Calculated properties

Q: What does r2SCAN with HSE06 band edges give for a Co_{Ta} center in Sr2InTaO6 [C2/m, #12] (Δμ at the growth limit of lowest defect ΔH_f)?
A: The defect formation energy at mid-gap is 0.37 eV.